[DD-PBE0 on HSE06 geometries] periclase (magnesia), Nb substitutional on Mg (Nb_Mg), charge +2, spin 1/2, about D4h symmetry, nucleus: Mg with 6 O at 2.05 to 2.15 Å, 3.04 Å from the atom with the most spin, mean of 4 alike: CQ(²⁵Mg) = -1.68 MHz, Voronoi spin population of the atom = 0.002 electrons